First-principles data

With r2SCAN+D3(BJ), we obtain for a neutral Zn vacancy (site 2 of 4) in Cd4Zn4S7Te (Pm) (32-atom cell, from the pure elements) an energy of formation of 3.4 eV. Calculations on orthorhombic KNa$_{3}$O$_{2}$ (Imma, orthorhombic) with PBEsol yield an electron effective mass of 0.30 m0. With r2SCAN, we obtain for a Ga-on-Zn substitution ($\mathrm{Ga_{Zn}}$) (9-fold site) in orthorhombic LaRh$_{2}$Zn$_{5}$ (Immm, orthorhombic) (1 out of 20) a ΔE$_{sub}$ of -0.4 eV. With r2SCAN+SOC, we obtain for a (11$\bar{2}$0)-oriented rhombohedral Pt$_{3}$Rh surface (R$\bar{3}$m, rhombohedral) (t$_{film}$ = 8.2 Å) a density of states within about 0.2 eV of the Fermi energy of 1.682 states/eV per atom. Calculations on a Se-on-S substitution ($\mathrm{Se_{S}}$) (3-fold site) in triclinic Cu$_{2}$S$_{4}$Tl$_{2}$Zr (P$\bar{1}$, triclinic) (1 out of 12) with r2SCAN yield a ΔE$_{sub}$ of 0.3 eV. Calculations on tetragonal HfSeTa (P4/nmm, tetragonal) with rVV10 yield a single-crystal elastic constant C33 of 61.47 GPa, a single-crystal elastic constant C44 of 29.52 GPa and a Hill-averaged Poisson ratio of 0.233. Calculations on Sn3S2SeTe3 (R3) with r2SCAN+D3(BJ) yield a density of 5.769 g/cm3, a mean nearest-neighbour distance of 2.740 Å, an a of 6.789 Å, a lattice constant c of 19.08 Å and an average distance from Sn to its 6 nearest neighbors of 2.792 Å. Calculations on a La-on-vanadium substitution ($\mathrm{La_{V}}$) in A15 AuV$_{3}$ (1 out of 24) with r2SCAN yield an a of 4.906 Å, an average distance from the dopant site to its 14 nearest neighbors of 2.992 Å and a volumetric strain based on volume per atom of 4.116 %. With PBEsol, we obtain for a Pb-on-Sn substitution ($\mathrm{Pb_{Sn}}$) in tetragonal MoNbSn$_{4}$ (I4/mcm, tetragonal) (1 out of 16) a ΔE$_{sub}$ of 0.6 eV. With r2SCAN, we obtain for a (0001)-oriented rhombohedral Co$_{3}$Hf$_{2}$Sc$_{2}$ surface (R$\bar{3}$m, rhombohedral) (t$_{film}$ = 14.0 Å) a density of states within about 0.2 eV of the Fermi energy of 0.383 states/eV per atom. With PBEsol, we obtain for a (11$\bar{2}$0)-oriented rhombohedral Cu$_{2}$NiPd surface (R$\bar{3}$m, rhombohedral) (t$_{film}$ = 5.2 Å) a surface energy of 2.0 J m⁻². With PBEsol, we obtain for Mn substituting for Ru in Ru2Ir3Zn (P4/mmm) (25% Mn) an a of 2.692 Å, a lattice constant c of 11.20 Å, an average distance from the dopant site to its 12 nearest neighbors of 2.651 Å and a volumetric strain based on volume per atom of -1.302 %. With PET-OMat-S (machine-learned potential), we obtain for a Pt-on-Ir substitution ($\mathrm{Pt_{Ir}}$) (14-fold site) in tetragonal B$_{2}$Ir$_{5}$Mg$_{2}$Zn (P4/mbm, tetragonal) (1 out of 20) a ΔE$_{sub}$ of -0.6 eV. Calculations on a Ge-on-N substitution ($\mathrm{Ge_{N}}$) in triclinic La$_{5}$NO$_{2}$S$_{4}$ (P$\bar{1}$, triclinic) (1 out of 4) with PBEsol yield a total spin magnetic moment of the cell of 1 μB and a largest single-site spin moment (m$_{max}$) of 0.322 μB. With r2SCAN, we obtain for tetragonal C$_{7}$Hf$_{5}$Zr$_{2}$ (I4/mmm, tetragonal) a density of states within about 0.4 eV of the Fermi energy of 0.129 states/eV per atom. With HSE06, we obtain for a Zr-on-Ti substitution ($\mathrm{Zr_{Ti}}$) in orthorhombic PdPtTi (Pnma, orthorhombic) (1 out of 8) a ΔE$_{sub}$ of -0.3 eV.